DFT results

cubic PtK₂Br₆ by HSE06+SOC → undoped carriers of each sign (900 K) 1.2e+15 per cm³
SnI2 [C2/m] by HSE06+SOC → undoped carriers of each sign (900 K) 3.6e+14 per cm³
epsilon-GaSe by r2SCAN+SOC → undoped carriers of each sign (600 K) 3.6e+13 per cm³
Cu₂AgSbSe₄ [I-42m] by HSE06+SOC → undoped carriers of each sign (300 K) 1.2e+16 per cm³, undoped carriers of each sign (600 K) 6.8e+17 per cm³, undoped carriers of each sign (900 K) 5.1e+18 per cm³
Ag₂GeO₃ [P2₁2₁2₁] by HSE06+SOC → undoped carriers of each sign (600 K) 3.3e+14 per cm³
Ti2Pt2InSb [I-42d] by HSE06+SOC → undoped carriers of each sign (600 K) 3e+15 per cm³, undoped carriers of each sign (900 K) 3.1e+17 per cm³
Sr₅Ge₂N₆ [C2/c] by r2SCAN+SOC → undoped carriers of each sign (900 K) 9e+14 per cm³
YCu2ScO2Se2 [P4mm] by HSE06+SOC → undoped carriers of each sign (900 K) 4.1e+14 per cm³